B4 ZnO by GGA-PBE → ΔHf -1.42 eV atom⁻¹ [experimental value: formation enthalpy = -348.3 kJ/mol (zincite, 298 K)]